Calculated properties

Task: estimate the GGA-PBE result for Mg6ZnO7 (space group R-3m) (-0.8% uniaxial strain along [0001]).
Answer: mean electron effective mass 0.42 m_e

Task: estimate the GGA-PBE result for BaCd2P2 (space group P-3m1) (-2.4% biaxial strain in the (0001) plane).
Answer: volume 25 Å³/atom

Q: What does LDA give for SrMnPb2 (space group I4/mmm) (on the lattice of SrMnSn2)?
A: The density of states within about 0.2 eV of the Fermi level is 0.817 states/eV per atom, the spin polarisation near the Fermi level is -13.84 % and the largest spin moment on one atom is 2.949 μB.

Task: estimate the GGA-PBEsol result for GaAl2N3 (space group P3m1) (+1.5% biaxial strain in the (10-10) plane, other dimensions held) (remark: doubtful).
Answer: hole mass (harmonic mean over directions) 0.545 m_e

Q: What does GFN1-xTB (tight binding) give for fluorite-type CoSi2 (space group Fm-3m) (remark: without LO-TO splitting)?
A: The highest zone-center phonon frequency is 336 cm-1.

Task: estimate the r²SCAN result for MgAg2 (space group Immm).
Answer: volume 18 Å³/atom

Q: What does GGA-PBEsol give for BAl3P2As2 (space group P3m1) (remark: doubtful)?
A: The static dielectric constant is 12.

Q: What does GGA-PBE give for InGaAlN3 (space group P3m1)?
A: The volume is 13 Å³/atom.

Task: estimate the r2SCAN+rVV10 result for boron antimonide (space group P6_3/mmc) (remark: doubtful: two programs disagree under rev-vdW-DF2).
Answer: lattice constant c 7.823 Å

Task: estimate the MACE-MPA-0 (machine-learned potential) result for BiSb3Se2Te4 (space group Cm).
Answer: volume 34 Å³/atom

Q: What does PBE0@PBE give for ordered Ge1.5Si1.5N4 (space group Imm2)?
A: The theoretical band gap is 4.0 eV.

Q: What does MACE-MPA-0 (machine-learned potential) give for ordered Mg0.2Cd0.8O (space group I-4)?
A: The bulk modulus is 96 GPa.

Q: What does r²SCAN give for FeB-type titanium monosilicide (-1.6% uniaxial strain along [010])?
A: The density of states within about 0.2 eV of the Fermi level is 0.286 states/eV per atom, the energy relative to the unstrained cell is 2.860 meV/atom and the uniaxial stress, positive in tension is -3.648 GPa.

Task: estimate the r²SCAN result for a nanosheet of ZrSSe.
Answer: lowest optical phonon at the zone centre (negative if imaginary) 119.9 cm⁻¹

Task: estimate the GGA-PBE result for lithium digermanate (space group Ccc2).
Answer: theoretical smallest direct gap 3.079 eV

Task: estimate the HSE06@PBE result for a nanosheet of In2GaSe3.
Answer: theoretical band gap 2.4 eV

Task: estimate the SevenNet-0 (machine-learned potential) result for Hf2Ti3MoN6 (space group Cm) (remark: without LO-TO splitting).
Answer: highest zone-center phonon frequency 578 cm-1

Q: What does GGA-PBEsol give for NbMoN2 (space group Pmm2)?
A: The density of states within about 0.2 eV of the Fermi level is 0.394 states/eV per atom and the mean Fermi velocity is 4.625 10⁵ m/s.

Q: What does MACE-MPA-0 (machine-learned potential) give for Hg2GaAlS4 (space group I-4) (remark: doubtful: it relaxed to a cell whose proportions differ from the given one's by over 8%)?
A: The formation energy is -0.4 eV/atom.

Q: What does PBE+U give for NaV8O13 (space group P1)?
A: The formation energy is -2.5 eV/atom.

Task: estimate the optB88-vdW result for ordered TiSi0.75Ge0.25 (space group P2/m) (+2.4% biaxial strain in the (001) plane).
Answer: density of states within about 0.2 eV of the Fermi level 0.524 states/eV per atom

Task: estimate the rev-vdW-DF2 result for ZrPtS2Se2 (space group P-3m1).
Answer: volume 22 Å³/atom

Q: What does HSE give for ordered MoSe0.5Te1.5 (space group P3m1) (+1% biaxial strain in the (0001) plane)?
A: The theoretical smallest direct gap is 1.150 eV.

Q: What does TPSS give for D023 hafnium trialuminide (space group I4/mmm) (+3% biaxial strain in the (110) plane, other dimensions held)?
A: The density of states within about 0.2 eV of the Fermi level is 0.285 states/eV per atom.

Q: What does mBJ give for Ge9Si7 (space group Pm) (+2.4% biaxial strain in the (100) plane)?
A: The theoretical smallest direct gap is 0.564 eV.

Q: What does GGA-PBE give for TiIr2NbO8 (space group Cmmm)?
A: The volume is 11 Å³/atom.

Q: What does PET-OMat-S (machine-learned potential) give for HgMnTe2 (space group P-3m1)?
A: The bulk modulus is 10 GPa.

Q: What does GGA-PBEsol give for ordered TiNbSi1.25Ge0.75 (space group Pm) (-1.5% uniaxial strain along [100])?
A: The density of states within about 0.4 eV of the Fermi level is 0.550 states/eV per atom, the energy relative to the unstrained cell is 0.849 meV/atom and the uniaxial stress, positive in tension is -1.261 GPa.

Task: estimate the GGA-PBEsol result for MnFe2Pt4Ni5 (space group Pmmm).
Answer: density of states within about 0.4 eV of the Fermi level 0.878 states/eV per atom, spin polarisation near the Fermi level -31.30 % and largest spin moment on one atom 3.401 μB

Q: What does GGA-PBEsol give for ordered Zr0.25Ti0.75Si2 (space group Amm2) (-0.75% uniaxial strain along [100]) (remark: doubtful: the average over energy may be far from the value at the Fermi level itself, and can even change the other way)?
A: The density of states within about 0.4 eV of the Fermi level is 0.288 states/eV per atom.

Q: What does PBE+D3(BJ) give for BeBi2TiO6 (space group P4mm)?
A: The formation energy is -2.0 eV/atom.

Q: What does PBE+D3(BJ) give for Mg3Ag2S4 (space group P-43m)?
A: The elastic constant C44 is 10.63 GPa, the Poisson's ratio (Hill average) is 0.399, the longitudinal speed of sound in a polycrystal is 4.482 km/s, the transverse speed of sound in a polycrystal is 1.840 km/s and the elastic Debye temperature is 220.2 K.